{"compound": "bare W(110)", "system": "WF6 adsorbed on a full inhibitor layer of acetylacetone (enol) (bound by Hacac → C5H7O2* + ½ H2; 2.7 per nm²), less one molecule per cell,, 1.48 nm² cell", "method": "transition-state theory on optB88-vdW//r²SCAN+rVV10", "remark": "not checked against measurements; with estimated vibrations", "Arrhenius E_des for intact molecular desorption at 400 °C [eV]": 2.13, "log10 of the rate constant for non-dissociative desorption in s⁻¹ at 250 °C": -2.9, "log10 of the rate constant for non-dissociative desorption in s⁻¹ at 400 °C": 1.7, "log10 of the rate constant for non-dissociative desorption in s⁻¹ at 550 °C": 4.6}
{"compound": "clean copper (100) surface", "system": "reaction [C4H9S]* + Hf(NMe2)4 → NMe2* + [C4H9S]Hf(NMe2)3* (Hf(NMe2)4 = tetrakis(dimethylamido)hafnium) at a full inhibitor layer of butanethiol (bound by BuSH → C4H9S* + ½ H2; 5.9 per nm²), lateral cell area 1.01 nm², under 10 Pa of gas", "method": "transition-state theory on optB88-vdW//r²SCAN+rVV10", "remark": "not checked against measurements; a higher saddle may lie on the way; a product has no bond to the surface, and might desorb; a surface atom is drawn up, over an unknown barrier; an inhibitor lifts off the surface, over an unknown barrier; from a constrained structure, not a true saddle; includes a rearrangement of the surface; the product can fall back, so it assumes a further step that takes 1 s; the separated products may be too high; the top may be a constrained point on the way into the layer; with estimated vibrations", "lg(r_net / s⁻¹) per site, competing pathways excluded, T = 150 °C": -30.2, "lg(r_net / s⁻¹) per site, competing pathways excluded, T = 250 °C": -28.0, "lg(r_net / s⁻¹) per site, competing pathways excluded, T = 350 °C": -26.4}
{"compound": "TiN(111), with a full layer of NH in the places of the next N", "system": "reaction N-H* + HfCp(NMe2)3 → N-Hf(C5H5)(NMe2)2* + HNMe2 (HfCp(NMe2)3 = (cyclopentadienyl)tris(dimethylamido)hafnium), 0.93 nm² cell", "method": "rev-vdW-DF2//r²SCAN+rVV10", "remark": "r2SCAN+rVV10 missed its lab check on barriers; a higher saddle may lie on the way; crowded by its periodic images; the saddle covers only part of the step", "reaction barrier from the adsorbed state [eV]": 1.70, "apparent activation energy relative to the separated reactants [eV]": 0.91}
{"compound": "clean ruthenium (0001) surface", "system": "reaction Ru(tmm)(CO)3 → C7H5O3Ru* + H* (by C-H scission; Ru(tmm)(CO)3 = tricarbonyl(trimethylenemethane)ruthenium) at a full inhibitor layer of benzoic acid (bound by PhCOOH → C7H5O2* + ½ H2; 1.9 per nm²), simulation cell cross-section 1.57 nm²", "method": "r²SCAN+rVV10", "remark": "the inhibitors move aside, over an unknown barrier", "Bader net atomic charge of the reacting Ru at the saddle point [e]": 0.16, "Bader net atomic charge of the reacting C at the saddle point [e]": -0.35, "Bader net atomic charge of the reacting H at the saddle point [e]": -0.01}
{"compound": "non-crystalline HfO2 with 6.7 surface OH groups per square nanometer", "system": "reaction O-H* + SiMe2(C2H4CF3)(NMe2) → O-SiMe2(C2H4CF3)* + HNMe2 (SiMe2(C2H4CF3)(NMe2) = (dimethylamino)dimethyl(3,3,3-trifluoropropyl)silane), simulation cell cross-section 1.19 nm²", "method": "r²SCAN+rVV10", "remark": "this method missed its lab check on barriers; a higher saddle may lie on the way; one patch of a glass that a learned potential made", "reaction barrier from the adsorbed state [eV]": 0.95, "apparent activation energy relative to the separated reactants [eV]": -0.41}
{"compound": "clean molybdenum (110) surface", "system": "reaction Al(iBu)3 → C12H26Al* + H* (by C-H scission; Al(iBu)3 = triisobutylaluminium) at a full inhibitor layer of butanethiol (bound by BuSH → C4H9S* + ½ H2; 5.9 per nm²), simulation cell cross-section 1.54 nm²", "method": "optB88-vdW//r²SCAN+rVV10", "remark": "not checked against measurements; from a constrained structure, not a true saddle; the inhibitors move aside, over an unknown barrier", "apparent activation energy relative to the separated reactants [eV]": 2.85, "reaction barrier from the adsorbed state [eV]": 3.80, "inhibitor-induced shift in transition-state energy (inhibited minus uninhibited surface, each at its best site) [eV]": 4.91}
{"compound": "(101) face of α-cristobalite (SiO2) bearing 4.9 single silanol groups per square nanometer", "system": "reaction Mo(PhEt)2 → Mo(PhEt)* + PhEt (Mo(PhEt)2 = bis(ethylbenzene)molybdenum), lateral cell area 1.63 nm², under 10 Pa of gas", "method": "transition-state theory on ωB97M-V//r²SCAN+rVV10", "remark": "r2SCAN+rVV10 missed its lab check on sticking probabilities; a lower path may exist; the adsorbed product is no minimum; the products lie above the transition state", "lg(r_net / s⁻¹) per site, competing pathways excluded, T = 150 °C": -23.7, "lg(r_net / s⁻¹) per site, competing pathways excluded, T = 250 °C": -18.4, "lg(r_net / s⁻¹) per site, competing pathways excluded, T = 350 °C": -15.0, "lg(r_net / s⁻¹) per site, competing pathways excluded, T = 450 °C": -12.8}